Y₂ZnIn (space group P4/mmm, no. 123) by MACE-MPA-0 (machine-learned potential) => volume 24.9 Å³ per atom
BaAsO₃ (space group Fm3̄m, no. 225) by HSE06 => volume 12.9 Å³ per atom
Co₂PdSn₄ (space group R3̄m, no. 166), biaxial ε_∥ = +2.25%, (0001) plane by PBEsol => volume 18.9 Å³ per atom
Li3PSe3S (space group Cm) by r2SCAN => volume 22.1 Å³ per atom